Computed values

At the RPBE + Boltzmann transport level, L10 PtZn (remark: the same calculation in r2SCAN missed its lab check) shows a phonon-limited resistivity at 373 K (along a) of 5.35 μΩ cm, a phonon-limited resistivity at 373 K (along c) of 3.42 μΩ cm and a phonon-limited resistivity at 373 K (averaged over directions) of 4.50 μΩ cm.
At the DFT-r2SCAN level, an O atom (bonded to 1 In and 2 Ga; 3.18 Å from the defect) at interstitial H (charge +1; as a hydroxyl; nearest metals Zn at 2.3 Å, Ga at 2.5 Å, In at 2.6 Å, Zn at 2.8 Å and In at 2.9 Å) in amorphous InGaZnO4 of low density (5.53 g/cm³) (remark: not checked against measurements; a learned potential made the glass; without the cell's charged background, about 0.2 eV higher per unit of positive charge; with the core hole its sign may differ) shows an initial-state O 1s binding-energy shift (relative to its element's mean in the defect-free film) of 0.49 eV and an initial-state O 1s binding-energy shift (relative to the same atom without the defect) of 0.18 eV.
According to harmonic transition-state theory on rev-vdW-DF2, the reaction hfac* + H2O* → Hhfac* + OH* on Ru(0001) (Hhfac: hexafluoroacetylacetone (enol), hfac: hexafluoroacetylacetonate) (remark: this method missed its lab check on barriers) has a log10 of the backward rate constant in s⁻¹ (300 °C, per site at unit coverages) of 12.0.
At the DD-RSH-CAM level, substitutional Pt (PtSi) in diamond cubic silicon (remark: not converged with the cell's size; spin-orbit coupling matters here, and is left out; less sure for a partly filled d or f shell) shows a transition level above valence band (+1/0) of 0.35 eV, a transition level below conduction band (+1/0) of 0.73 eV, a transition level above valence band (0/-1) of 0.91 eV and a transition level below conduction band (0/-1) of 0.18 eV. As measured, Si (Fd-3m) has a defect level above the valence band of 0.32 eV (for Pt, donor, deep), a defect level below the conduction band of 0.85 eV (for Pt, donor level, substitutional), a defect level above the valence band of 0.34 eV (for Pt, acceptor) and a defect level below the conduction band of 0.25 eV (for Pt, acceptor, deep).
According to harmonic transition-state theory on RPBE//rev-vdW-DF2, bond cleavage in CO<sub>2</sub>* yielding CO* + O* on ε-TaN(10-11) terminated by N atoms has a log10 of the forward rate constant in s⁻¹ (200 °C) of 12.0, a log10 of the forward rate constant in s⁻¹ (300 °C) of 12.2, a log10 of the forward rate constant in s⁻¹ (400 °C) of 12.4, a log10 of the backward rate constant in s⁻¹ (300 °C, per site at unit coverages) of 4.3 and a log10 of the reaction probability per collision from the gas (300 °C) of 0.0.
At the ωB97X-D3(BJ) level, Mo(CO)5 + CH3CH2I → Mo(C2H5)I(CO)5 (gas phase, oxidative addition) shows an activation entropy at 298 K and 1 bar (from separated reactants, singlet path) of -171.6 J/(mol K) and a zero-point contribution to the activation enthalpy (from separated reactants, singlet path) of 0.0 kJ/mol.
According to PBEsol ΔSCF on r2SCAN+rVV10 geometries, a surface Ga atom (bonded to 4 O, and to N of the adsorbate; 1.8 Å below the adsorbate-free surface's top heavy atom) beside the adsorbed product of the step OH* + aniline → NHPh* + H2O on hydroxylated β-Ga2O3(010), with 5.8 terminal OH and 5.8 bridging OH per nm² (coverage 0.73 per nm²) (remark: its lab check passed, but had no case like this; its calibration, in a metal, may not carry over; the product may have lower forms) has a core-level Ga 2p3/2 binding energy (from the vacuum level of the adsorbate-free surface, calibrated to one measured line) of 1121.99 eV.
At the DFT-PBEsol level, L12 ScIr<sub>3</sub> (remark: not checked against measurements) shows a Fermi surface area summed over both spins of 50.8 Å⁻², a mean Fermi velocity of 5.40 ×10⁵ m/s and a density of states at the Fermi level of 1.15 states/(eV atom).
According to RPBE on r2SCAN geometries, slip by 1/2[110] on (001) in Ir3Ta [Pm-3m] (between atomic planes 1.95 Å apart) (remark: not checked against measurements) has a unstable stacking fault energy (relaxed only along the normal) of 1830 mJ/m² and a fault energy after the whole slip (relaxed only along the normal) of 585 mJ/m².
At the DFT-HSE06 level, Mo on S's site in free-standing monolayer MoS2 (2H) under 2% biaxial tension shows a most stable charge with Fermi level in mid gap of 0.00 e, a highest stable charge of 1 e and a lowest stable charge of -1 e.
According to CCSD(T)//ωB97X-D3(BJ), gaseous MoBr3 (name: molybdenum tribromide) (remark: not checked against measurements) has a vertical ionization energy of 8.72 eV, an adiabatic ionization energy of 8.64 eV, a vertical electron affinity of 2.08 eV, an adiabatic electron affinity of 2.74 eV and an anion vertical detachment energy of 3.22 eV.
According to harmonic transition-state theory on RPBE//rev-vdW-DF2, the reaction SiH2I2* → SiH2I* + I* on Si-terminated MnP-type RhSi(011) (axes b < a < c) (remark: it probably has a faster way to split; the reactant is unbound in this method, so this means little) has a log10 of the forward rate constant in s⁻¹ (200 °C) of 6.1, a log10 of the forward rate constant in s⁻¹ (300 °C) of 7.3 and a log10 of the forward rate constant in s⁻¹ (400 °C) of 8.1.